Computed values

Q: What does HSE06-D3(BJ)//r2SCAN+rVV10 give for the etch step (*Si)GeCl3 + Cl2(g) → *SiCl + GeCl4(g) (Cl2 breaking the last Ge-Si back bond) on Si(111), with one H on each top Si atom (1.15 nm² cell) (remark: not checked against measurements)?
A: The adsorption energy before reaction (negative if bound) is -0.32 eV and the reaction energy (from the separated reactants to the separated products) is -2.34 eV.

Task: estimate the HSE06-D3(BJ)//r2SCAN+rVV10 with a ωB97M-V cluster correction result for the etch step (*O)SiF3 + COF2(g) → *OCOF + SiF4(g) (COF2 breaking the last Si-O back bond; once the site has reacted with 1 HF) on (0001) face of alpha-quartz SiO<sub>2</sub> bearing 9.7 fluorine atoms per square nanometer (cell area 1.44 nm²) (remark: not checked against measurements).
Answer: adsorption energy before reaction (negative if bound) -0.22 eV, reaction energy (from the separated reactants to the separated products) -0.17 eV, reaction energy (from the separated reactants to the adsorbed products, before desorption) -0.42 eV and desorption energy of the gaseous product 0.25 eV